Simulation summary

Within ωB97M-V//ωB97X-D3(BJ), the gas-phase dissociation Si(OtBu)3 → Si(OtBu)2 + OtBu (remark: not checked against measurements) is found to have a bond dissociation energy at 0 K of 2.82 eV.